Simulation summary

Task: estimate the PBEsol result for a neutral vacancy on the zirconium sublattice ($\mathrm{V_{Zr}}$) in Zr$_2$Ta$_5$C$_7$ [#12] (28-atom simulation cell).
Answer: density of states N(E) averaged over approximately E$_F$ ± 0.4 eV 0.248 states/eV per atom

Q: What does TPSS give for Si$_3$GeSn$_2$ [#156] (remark: doubtful)?
A: The density of states N(E) averaged over approximately E$_F$ ± 0.4 eV is 0.088 states/eV per atom.